Simulation summary

Within r2SCAN+rVV10, Pd3AgBi (Cm) is found to have a theoretical density of 12.37 g/cm^3, a decomposition energy ΔE$_d$ (compound minus competing phases) of 42 meV atom⁻¹, a cohesive energy E$_c$ of 3.98 eV/atom and a density of states at the Fermi level of 0.40 per eV per atom.
SrCaZn2 (Pmc21) was studied in r2SCAN+rVV10, where its theoretical density equals 3.76 g/cm^3, its decomposition energy ΔE$_d$ (compound minus competing phases) equals 29 meV atom⁻¹, its cohesive energy E$_c$ equals 2.08 eV/atom and its density of states at the Fermi level equals 0.71 per eV per atom.
Within r2SCAN+rVV10, Co$_3$Th$_4$Sb$_8$ (P-42m, No. 111) is found to have a theoretical density of 9.38 g/cm^3, a decomposition energy ΔE$_d$ (compound minus competing phases) of 21 meV atom⁻¹, a cohesive energy E$_c$ of 4.91 eV/atom and a density of states at the Fermi level of 0.40 per eV per atom.
ScCrO3 (Pnma) was studied in r²SCAN, where its theoretical density equals 4.85 g/cm^3, its decomposition energy ΔE$_d$ (compound minus competing phases) equals 22 meV atom⁻¹ and its cohesive energy E$_c$ equals 6.34 eV/atom.
Within r²SCAN, Li5Mg2Ag5 (C2/m) is found to have a theoretical density of 5.13 g/cm^3, a decomposition energy ΔE$_d$ (compound minus competing phases) of 18 meV atom⁻¹, a cohesive energy E$_c$ of 2.30 eV/atom and a density of states at the Fermi level of 0.32 per eV per atom.
Within HSE06, O6Sr2TaTm (P2_1/c) is found to have a theoretical density of 7.48 g/cm^3 and a decomposition energy ΔE$_d$ (compound minus competing phases) of -45 meV atom⁻¹.
AlAg$_2$Sc (Fm-3m, No. 225) was studied in r²SCAN, where its theoretical density equals 6.77 g/cm^3, its decomposition energy ΔE$_d$ (compound minus competing phases) equals -11 meV atom⁻¹, its cohesive energy E$_c$ equals 3.67 eV/atom and its density of states at the Fermi level equals 0.37 per eV per atom.
NbMnGe (P-62m) was studied in r²SCAN, where its theoretical density equals 7.93 g/cm^3, its decomposition energy ΔE$_d$ (compound minus competing phases) equals -58 meV atom⁻¹, its cohesive energy E$_c$ equals 4.95 eV/atom and its density of states at the Fermi level equals 0.57 per eV per atom.